DFT results

At the hybrid DFT (HSE06) level, stannite-type ZnCu2SiTe4 (at 1.5 GPa) shows a calculated VBM–CBM gap of 1.1 eV. Experiment gives ZnCu2SiTe4 (tetragonal, I-42m) at ambient pressure a band gap of 1.47 eV.
At the MACE-MPA-0+D3(BJ) (machine-learned potential) level, Ba2CaO3 [Immm] shows a formation energy per atom of -2.8 eV atom⁻¹.
According to r2SCAN+rVV10, rhombohedral ordered Mg0.2Cd0.8Te [R3m, #160] has a formation energy per atom of -0.6 eV atom⁻¹.
According to hybrid DFT (HSE06), rhombohedral ordered In0.5Ga0.5F3 [R-3, #148] has a calculated VBM–CBM gap of 7.0 eV.
At the DFT (r2SCAN) level, monoclinic ordered ZnS0.75Se0.25 [Cm, #8] shows a unit-cell edge length a of 14.31 Å, a b-axis length of 3.855 Å, a lattice parameter c of 6.674 Å, a mass density of 4.454 g/cm^3, a mean distance to the closest neighbouring atom of 2.348 Å and a β (conventional cell) of 117.8 °.
According to DFT (r2SCAN), tetragonal Sc4YLa3Sb4 [I4mm, #107] (+3.6% shear strain between [001] and [100]) has a mean distance to the closest neighbouring atom of 3.109 Å, a minimum distance from Sc to its nearest neighbors of 3.034 Å and a distance from Sc to its farthest first-shell neighbor of 3.175 Å.
At the DFT (r2SCAN) level, ZrNb2Mo3 [P4/mmm] shows an e-ph resistivity at 300 K (I ∥ ab) of 11.24 uOhm cm, a ρph(300 K) along c of 17.05 uOhm cm, a dimensionless electron–phonon coupling λel-ph of 0.625 and an electronic mean free path ℓ at 300 K of 5.885 nm.
According to DFT (r2SCAN), trigonal ordered Ga0.5Al0.5Sb [P3m1, #156] (+1% uniaxial strain along [0001]) has a calculated smallest valence-to-conduction band gap at the same k-point of 0.496 eV.
At the B3LYP level, triclinic MgLi2SiSe3S [P1, #1] shows a calculated smallest valence-to-conduction band gap at the same k-point of 4.307 eV.
At the MACE-MPA-0 (machine-learned potential) level, orthorhombic SnCdPbTe3 [Imm2, #44] shows a formation energy per atom of -0.4 eV atom⁻¹.
According to r2SCAN+SOC, La2Cu2GeSi [P4mm] (on the lattice of La2Ru2GeSi) has a density of states within about 0.2 eV of the Fermi energy of 0.451 states/eV per atom.
According to SCAN, Hf4Si3Ge [Pm] (remark: doubtful: it includes the strain energy of another functional's geometry) has a formation energy per atom of -0.8 eV atom⁻¹.
At the optB88-vdW level, tetragonal AgZn5Si [P4/mmm, #123] shows an average volume per atom of 16 Å³/atom.
At the DFT (PBEsol) level, orthorhombic CuAsTe [Pnma, #62] (remark: metallic, and in good metals electrons carry most of the heat; the lattice part leaves out scattering by electrons, so may be too high) shows a wavenumber of the lowest-lying optical phonon at the Brillouin zone centre (negative if imaginary) of 34.85 1/cm, a direction-averaged lattice contribution to the thermal conductivity at 300 K of 6.710 W m-1 K-1 and a direction-averaged lattice contribution to the thermal conductivity at 300 K with every element isotopically pure of 6.806 W m-1 K-1.
According to vdW-DF2, tetragonal PbNa2OTe [P4/mmm, #123] has an incompressibility of 39 GPa.
According to rSCAN, tetragonal Mo4W2TaHf [P4/mmm, #123] has a density of states within about 0.2 eV of the Fermi energy of 0.566 states/eV per atom.
According to DFT (r2SCAN), tetragonal Be2GePbP4 [I-4, #82] has an average volume per atom of 19 Å³/atom.
At the hybrid DFT (HSE06) level, tetragonal CaKRbH4 [I4mm, #107] (+3.6% shear strain between [001] and [100]) shows a calculated smallest valence-to-conduction band gap at the same k-point of 4.514 eV, an energy difference ΔE with respect to the unstrained lattice of 1.008 meV/atom and a shear stress τ of 0.436 GPa.
According to DFT (r2SCAN), trigonal Ag3ZrY2 [P-3m1, #164] (on the lattice of Y2ZrRh3) has a ρ × λ parallel to the c axis of 10.82 10⁻¹⁶ Ω m².
According to DFT (LDA), cubic SnZrBa2O6 [Fm-3m, #225] has an average volume per atom of 14 Å³/atom.
According to r2SCAN+SOC, orthorhombic AlInB2Sb3P [Pmm2, #25] has a density of states within about 0.4 eV of the Fermi energy of 0.194 states/eV per atom and a mixing enthalpy with respect to Pmm2 InAlB2P4 and Pmm2 InAlB2Sb4 of 34.04 meV/atom.
At the SevenNet-0 (machine-learned potential) level, hexagonal SnAuBa [P-6m2, #187] shows a C44 of 12.72 GPa, a Poisson's ratio (Voigt–Reuss–Hill average) of 0.357, an aggregate compressional wave velocity VP of 2.793 km/s, a transverse acoustic velocity vT in polycrystalline form of 1.316 km/s and a θD^el of 138.0 K.
According to DFT (r2SCAN), monoclinic hafnium germanate (HfGeO4) [C2/m, #12] has a conduction-band effective mass of 0.48 m0.
According to DFT (PBEsol), MoMn2Pt [P4/mmm] (on the lattice of CrMn2Pt) has a mean distance to the closest neighbouring atom of 2.582 Å and an average distance from the Mo site to its 12 nearest neighbors of 2.592 Å.